Compound  System  Functional  Remark  Result
O-vacancy defect near the interface of an amorphous HfO<sub>2</sub> film on amorphous In<sub>3</sub>GaZn<sub>2</sub>O<sub>8</sub>  a-HfO<sub>2</sub> side, 4.4 Å from interface 1, site with 3 Hf nearest neighbors  hybrid DFT (HSE06)  one site in one model; one charge is only metastable; the defect moves or rebonds away from this site; not converged with the cell's size; a lower structure may be missing; this method missed its lab check  defect level (+2/+1) above E<sub>V</sub> of a-In<sub>3</sub>GaZn<sub>2</sub>O<sub>8</sub> 5.35 eV; depth of the (+2/+1) defect level below the conduction band edge of amorphous In<sub>3</sub>GaZn<sub>2</sub>O<sub>8</sub> -3.08 eV; defect level (+2/+1) above E<sub>V</sub> of a-HfO<sub>2</sub> 5.81 eV; depth of the (+2/+1) defect level below the conduction band edge of amorphous HfO<sub>2</sub> -0.25 eV; defect level (+2/0) above E<sub>V</sub> of a-In<sub>3</sub>GaZn<sub>2</sub>O<sub>8</sub> 4.22 eV; depth of the (+2/0) defect level below the conduction band edge of amorphous In<sub>3</sub>GaZn<sub>2</sub>O<sub>8</sub> -1.95 eV
interstitial-type H defect near the boundary of non-crystalline Al<sub>2</sub>O<sub>3</sub> on non-crystalline In<sub>3</sub>GaZn<sub>2</sub>O<sub>8</sub>  z = 2.5 Å into a-In<sub>3</sub>GaZn<sub>2</sub>O<sub>8</sub> (z = 0 at interface 1), nearest bonded atoms 1 O at q = +1 and 1 O at q = -1  hybrid DFT (HSE06)  one site in one model; one charge is only metastable; the glass itself may hold the carrier; the H stays a proton, with its electrons on the stack's own atoms; this method missed its lab check  defect level (+1/-1) above E<sub>V</sub> of a-In<sub>3</sub>GaZn<sub>2</sub>O<sub>8</sub> 2.95 eV; depth of the (+1/-1) defect level below the conduction band edge of amorphous In<sub>3</sub>GaZn<sub>2</sub>O<sub>8</sub> -0.69 eV; defect level (+1/-1) above E<sub>V</sub> of a-Al<sub>2</sub>O<sub>3</sub> 2.79 eV; depth of the (+1/-1) defect level below the conduction band edge of amorphous Al<sub>2</sub>O<sub>3</sub> 2.64 eV